Simulation summary

Q: What does HISS give for the (010) Pb4SnSe2Te3 surface [C2/m] (d_slab = 4.4 Å)?
A: The ionization potential is 5.3 eV.

Q: What does r²SCAN give for the V(Ti)^{0} defect (site 2 of 2) in Ti3TaNb2Ru6 [P-3m1] (supercell size: 36 atoms)?
A: The density of electronic states g(E) within roughly 0.4 eV on either side of the Fermi level is 0.711 states/eV per atom.

Q: What does r²SCAN give for the (100) RhNiP surface [P4/nmm] (d_slab = 8.7 Å)?
A: The mean distance to the closest neighbouring atom is 2.245 Å, the slab thickness between the outermost nuclei is 6.986 Å and the minimum interatomic distance is 2.201 Å.

Task: estimate the HISS+SOC result for a sheet of HfZr3Se8 [R-3m] (1 layer).
Answer: calculated E_gap 1.3 eV

Q: What does PET-OMat-S (machine-learned potential) give for Ce2Mn3FeGe4 [C222]?
A: The bulk modulus is 100 GPa.

Task: estimate the SCAN+rVV10 result for the Ru(Ge) defect in Sr2GeO4 [P21/c] (1/4 substitution) (remark: doubtful: it includes the strain energy of another functional's geometry).
Answer: energy of substitution 4.1 eV

Q: What does GGA-PBEsol give for the Sb(i)^{0} defect in RbSbS2 [P-1] (supercell size: 32 atoms)?
A: The calculated widest DOS gap near the Fermi level E_F is 0.904 eV and the calculated electronic gap between occupied and empty levels is 0.000 eV.

Task: estimate the HSEsol result for the Nb(Al) defect in rhombohedral perovskite LaAlO3 (1/8 substitution).
Answer: calculated widest DOS gap near the Fermi level E_F 3.668 eV, calculated electronic gap between occupied and empty levels 1.408 eV, net spin magnetic moment per cell 2 Bohr magnetons and largest local spin magnetic moment μ_spin 1.320 Bohr magnetons
In experiments on undoped LaAlO3 (perovskite, R-3c), the band gap is 5.6 eV.

Task: estimate the HSE12s result for a (110) film of NbPd2 (about 9 Å thick, with Ta for the outermost Nb).
Answer: density of electronic states g(E) within roughly 0.2 eV on either side of the Fermi level 0.558 states/eV per atom

Q: What does HSE give for the Ni(Ir) defect in Ir2Co3 [I4/mmm] (1/10 substitution) (remark: doubtful: the cells may be in different spin or electronic states, so their differences needn't come from the stated change)?
A: The density of electronic states g(E) within roughly 0.4 eV on either side of the Fermi level is 0.458 states/eV per atom, the spin polarization P close to the Fermi level is -11.72 % and the net spin magnetic moment per cell is 31.75 Bohr magnetons.

Q: What does r²SCAN give for a (101) slab of Z phase (NbCrN) (d_slab = 8.3 Å)?
A: The mean distance to the closest neighbouring atom is 2.039 Å, the slab thickness between the outermost nuclei is 7.523 Å and the minimum interatomic distance is 1.923 Å.

Task: estimate the HSEsol result for the (11-20) ordered Mg0.5Cd0.25Hg0.25Se surface [P3m1] (d_slab = 6.4 Å).
Answer: calculated smallest direct gap 2.631 eV

Task: estimate the GGA-PBEsol result for the (100) surface of Ca2Pb [Pnma] (18.4 Å film).
Answer: surface energy σ 0.7 J/m^2

Q: What does r2SCAN+D3(BJ) give for S substituting for O (site 5 of 7) in LaTi3O7 [P21/m] (1 in 28) (remark: doubtful: the average over energy may be far from the value at the Fermi level itself, and can even change the other way)?
A: The density of electronic states g(E) within roughly 0.4 eV on either side of the Fermi level is 0.297 states/eV per atom.

Q: What does GGA-PBEsol give for enargite-type Cu3SbS4?
A: The density of electronic states g(E) within roughly 0.4 eV on either side of the Fermi level is 0.335 states/eV per atom.

Q: What does GGA-PBEsol give for a neutral As vacancy (site 2 of 4) in In3Ga2AlAs6 [Pmm2] (24-atom cell)?
A: The calculated electronic gap between occupied and empty levels is 0.000 eV and the calculated widest DOS gap near the Fermi level E_F is 0.247 eV.